Calculations on Al3BP3Sb (Amm2) with AK13 yield a hole effective mass (harmonic mean over directions) of 0.333 m_e.
Calculations on the potassium zirconium hydride K2ZrH6 (P-62m) with r2SCAN yield a hole effective mass (harmonic mean over directions) of 2.584 m_e.
With r2SCAN, we obtain for InScRbCsO4 (P2/m) (remark: without LO-TO splitting) a top zone-centre optical mode of 500 1/cm.
Calculations on As2O2Te (I4/mmm) with HISS yield an average volume per atom of 15.3 Å^3/atom.
Calculations on the strontium zinc phosphide SrZnP (C2/m) with PBEsol yield a minimum optical phonon frequency ω_min at the Γ point (imaginary modes negative) of 102.4 1/cm.
With SevenNet-0 (machine-learned potential), we obtain for the Ni-Cu-Al compound NiCu3Al2 (Cmmm) a minimum optical phonon frequency ω_min at the Γ point (imaginary modes negative) of 113.2 1/cm.
With GAM, we obtain for CSn3 (P3m1) an average volume per atom of 25.4 Å^3/atom.
With PET-MAD-S 1.6 (machine-learned potential), we obtain for B2Al3P2As3 (R3m) a minimum optical phonon frequency ω_min at the Γ point (imaginary modes negative) of 63.09 1/cm, a lattice thermal conductivity (κxx + κyy + κzz)/3 at 300 K of 30.98 W/mK, a phonon thermal conductivity κph in the plane normal to c at 300 K of 36.59 W/mK and a lattice thermal conductivity (κxx + κyy + κzz)/3 at 300 K with one isotope per element of 31.15 W/mK.
Calculations on RbMg4P2Bi (P4/mmm) with WC yield a theoretical Eg of 0.62 eV.
Calculations on Cd4S2TeSe (I-4m2) with LAK yield a density of states within about 0.4 eV of the Fermi energy of 0.179 states/eV per atom.
Calculations on the beryllium zinc telluride Be3ZnTe4 (P-43m) with PBEsol yield an average volume per atom of 23.4 Å^3/atom.
Calculations on the zinc aluminum tin oxide ZnAl2SnO6 (R3) with r2SCAN yield a minimum optical phonon frequency ω_min at the Γ point (imaginary modes negative) of 142.2 1/cm, an average high-frequency dielectric constant of 3.692, a mean long-wavelength refractive index of 1.921 and a birefringence (ne − no) of -0.049.